DFT results

Q: What does transition-state theory on r2SCAN+rVV10 (no better than guessing on published processes) give for the initial uptake of MoCl5 after the inhibitor 1,3-diisopropylimidazol-2-ylidene (100 Pa; a full layer wherever it stays) on bare W(110) vs. amorphous Si3N4 (4.3 nm⁻² NH2, 4.3 nm⁻² NH) (precursor partial pressure 10 Pa) (remark: this method missed its lab check on sticking probabilities; first steps on ideal surfaces, not a film's selectivity; one patch of a glass that a learned potential made; the slab has a lower form; this approach missed its lab check on selectivity; uptake on Si3N4 may be too high; uptake on W(110) may be too high)?
A: The decadic logarithm of the uptake rate ratio r(W(110))/r(Si3N4) at 250 °C is 0.0, the decadic logarithm of the uptake rate ratio r(W(110))/r(Si3N4) at 400 °C is 0.1 and the decadic logarithm of the uptake rate ratio r(W(110))/r(Si3N4) at 550 °C is 0.5.